1. SnVF4 [P2_1/c]: r²SCAN+U+rVV10 mass density 4.75 g/cm3, decomposition energy (negative if stable) 51 meV per atom, total density of states (TDOS) at E_F 0.12 per eV per atom
2. Bi4OTe3IF3 [Cm]: DFT-HSE06 calculated band gap E_g 1.1 eV
3. BaZnO [P3m1]: DFT-r2SCAN calculated band gap E_g 0.0 eV
4. Ca3Ag4Si3 [P4/mmm]: DFT-r2SCAN formation energy -0.1 eV per atom
5. GaGe14Sb [F-43m], (111) surface: DFT-r2SCAN specific surface energy 1.0 J/m2
6. Ag2Hg3Se4 [P-43m]: r²SCAN+rVV10 modulus of elasticity in shear 9 GPa, Young's modulus of elasticity 27 GPa
7. Na2SrSnSe4 [I-42m]: r²SCAN+rVV10 mass density 4.16 g/cm3, decomposition energy (negative if stable) 48 meV per atom, cohesive energy 3.57 eV per atom
8. BaLaO2 [C2/m]: DFT-r2SCAN volume 23 Å^3/atom
9. ZnTaN2 [R-3m]: DFT-r2SCAN mass density 9.11 g/cm3, decomposition energy (negative if stable) 97 meV per atom, cohesive energy 5.55 eV per atom, total density of states (TDOS) at E_F 0.08 per eV per atom
10. Cs3Mn3InAsF9 [C222]: DFT-r2SCAN volume 18 Å^3/atom
11. VAs [Cmcm]: DFT-r2SCAN max. atomic moment 1.56 μB, saturation magnetisation μ_0M_s 0.00 T, unsigned degree of spin polarisation at E_F 0.00 %
12. Zr3Mo2Co2Si2 [P2_1/m]: DFT-r2SCAN volume 16 Å^3/atom
13. Nd2Cu2O5 [P4_2/m]: r²SCAN+U mass density 7.03 g/cm3, decomposition energy (negative if stable) 20 meV per atom
14. Na4RuO4 [I4/m]: DFT-HSE06 calculated band gap E_g 2.1 eV
15. LaGaO3 [R-3], non-spin-polarized: DFT-r2SCAN mass density 6.48 g/cm3, cohesive energy 5.80 eV per atom; vs experiment: LaGaO3 (perovskite, Pnma): density 7.208 g/cm³ (from unit-cell volume)
16. Sn5Te4 [R-3m]: r²SCAN+rVV10 mass density 5.90 g/cm3, decomposition energy (negative if stable) 85 meV per atom, cohesive energy 3.21 eV per atom, total density of states (TDOS) at E_F 0.04 per eV per atom
17. Ba2Ag2WTe5 [R-3m]: DFT-r2SCAN calculated band gap E_g 0.0 eV
18. SrNd2Cu2O6 [I4/mmm]: DFT-HSE06 (remark: 4f levels left out) calculated min. direct gap 3.31 eV
19. BaSiBi [P1]: DFT-r2SCAN mass density 5.68 g/cm3, decomposition energy (negative if stable) 155 meV per atom, cohesive energy 3.57 eV per atom, total density of states (TDOS) at E_F 0.10 per eV per atom
20. Ca3NbO5 [P2_1/c]: DFT-r2SCAN volume 13 Å^3/atom
21. Os2VGe [Fm-3m]: DFT-r2SCAN max. atomic moment 1.00 μB, saturation magnetisation μ_0M_s 0.22 T, unsigned degree of spin polarisation at E_F 97 %, energy of the lowest non-ferromagnetic order relative to the ferromagnetic state 12 meV per magnetic atom
22. Ag3VO4 [P-43n]: DFT-r2SCAN calculated band gap E_g 1.1 eV
23. Sc3Sn4B [P2/c]: DFT-r2SCAN volume 21 Å^3/atom
24. CoSiTe4 [C2/c]: r²SCAN+rVV10 volume 24 Å^3/atom